[r2SCAN+rVV10] Pnma LaYO₃(100) covered by I4/mcm Ta₂B(001) (remark: this method failed a lab check: work of separation): work of separation per unit area = 2.04 J/m2
[r2SCAN+rVV10] Pm3̄m RuAl(110) covered by Cmcm LaRh(010): work of separation per unit area = 2.85 J/m2, minimum atom–atom distance between film and substrate = 2.43 Å, contact potential difference = -1.86 eV
[r2SCAN+rVV10] R3̄c Ga₂O₃(011̄2) covered by Pm3̄m MgAg(100) (remark: this method failed a lab check: work of separation): work of separation per unit area = 1.83 J/m2
[r2SCAN+rVV10] Fd3̄m ZnGa₂O₄(110) covered by F4̄3m InP(110): work of separation per unit area = 1.22 J/m2, minimum atom–atom distance between film and substrate = 2.20 Å, dipole potential step across the interface = -0.567 eV
[r2SCAN+rVV10] R-3m CuAlO2(11-20) on P63/mmc MoSe2(0001), fit 2: work of separation per unit area = 0.475 J/m2, minimum atom–atom distance between film and substrate = 2.81 Å, dipole potential step across the interface = 0.119 eV
[r2SCAN+rVV10] F4̄3m GaAs(110) covered by Fm3̄m HoN(100): work of separation per unit area = 0.627 J/m2, minimum atom–atom distance between film and substrate = 1.98 Å, dipole potential step across the interface = -1.46 eV
[r2SCAN+rVV10] Im3̄m W(110) covered by Im3̄m Ir₃Ge₇(110): work of separation per unit area = 3.83 J/m2, minimum atom–atom distance between film and substrate = 2.53 Å, contact potential difference = -0.151 eV
[r2SCAN+rVV10] R32 Ga7Te10(01-12) on P4mm BaTiO3(110): work of separation per unit area = 0.898 J/m2, minimum atom–atom distance between film and substrate = 1.83 Å, dipole potential step across the interface = 0.706 eV
[r2SCAN+rVV10] I4₁/amd HfSiO₄(100) covered by I4̄2d AgInS₂(101): work of separation per unit area = 0.529 J/m2, minimum atom–atom distance between film and substrate = 2.22 Å, dipole potential step across the interface = 0.348 eV
[r2SCAN+rVV10] P41212 SiO2(101) on I41/amd Mg2NF(100): work of separation per unit area = 2.40 J/m2, minimum atom–atom distance between film and substrate = 1.65 Å, dipole potential step across the interface = 3.84 eV
[r2SCAN+rVV10] Pnma SnS(100) on P3221 SiO2(10-10): work of separation per unit area = 0.761 J/m2, minimum atom–atom distance between film and substrate = 1.99 Å, dipole potential step across the interface = -1.34 eV
[r2SCAN+rVV10] P3̄m1 TiTe₂(0001) covered by Fm3̄m Cu(111): work of separation per unit area = 1.23 J/m2, minimum atom–atom distance between film and substrate = 2.52 Å, contact potential difference = -0.113 eV